DFT results

| Compound | Symmetry | Theory | Maximum IR mode intensity [km/mol per formula unit] | Volume-normalised total infrared band strength [km/mol per Å³] | Strongest IR peak intensity normalized to the sum of all IR intensities [%] | Highest Γ-point phonon frequency without LO–TO splitting [1/cm] |
|---|---|---|---|---|---|---|
| potassium uranium oxide K$_{3}$U$_{4}$O$_{12}$ | #99 | PBEsol+U | 7719 | 98.59 | 25 | 792 |